## VNb2N3 [P-3m1]
PBE results
DOS near EF (about ±0.4 eV): 0.663 states/eV per atom

## tungsten(IV) telluride (WTe2) [Pmn21]
r2SCAN+rVV10 results
DOS near EF (about ±0.4 eV): 0.249 states/eV per atom

## vanadium(IV) oxide (VO2) [I41/amd]
revPBE results
DOS near EF (about ±0.4 eV): 0.632 states/eV per atom
degree of spin polarisation around EF: 97.24 %
highest spin magnetic moment among all atomic sites: 0.880 μB

## ScRh6C2S2 [Pm], +3% biaxial strain in the (100) plane
PW91 results
DOS near EF (about ±0.4 eV): 0.542 states/eV per atom

## HfNb3O8 [C2/m]
SCAN results
DOS near EF (about ±0.4 eV): 0.532 states/eV per atom

## spinel mercury thiochromite, -2% uniaxial strain along [001]
LDA results
DOS near EF (about ±0.4 eV): 0.112 states/eV per atom
degree of spin polarisation around EF: 30.92 %
highest spin magnetic moment among all atomic sites: 2.968 μB
experiment: unstrained HgCr2S4 (Fd-3m): ordered moment 2.71 μB (for Cr, 4.2 K)

## CoNi3Si8 [C2/m]
revPBE results
DOS near EF (about ±0.4 eV): 0.208 states/eV per atom

## Fe2AlO4 spinel [Fd-3m]
r2SCAN results
DOS near EF (about ±0.4 eV): 0.348 states/eV per atom
degree of spin polarisation around EF: -100 %
highest spin magnetic moment among all atomic sites: 3.920 μB